{"compound": "SiH/MoSi2(110) adlayer (tetragonal, Mo/Si-terminated substrate)", "system": "slab cell with a surface area of 1.25 nm²", "method": "optB88-vdW//rev-vdW-DF2", "remark": "not checked against measurements", "mean formation energy per adsorbate (0.8 per nm², against SiH4(g) and H2(g)) [eV]": -0.62, "mean formation energy per adsorbate (2.4 per nm², against SiH4(g) and H2(g)) [eV]": -0.49, "mean formation energy per adsorbate (5.6 per nm², against SiH4(g) and H2(g)) [eV]": -0.51, "mean formation energy per adsorbate (8.0 per nm², against SiH4(g) and H2(g)) [eV]": -0.48, "mean formation energy per adsorbate (12.0 per nm², against SiH4(g) and H2(g)) [eV]": -0.41, "mean formation energy per adsorbate (12.8 per nm², against SiH4(g) and H2(g)) [eV]": -0.30}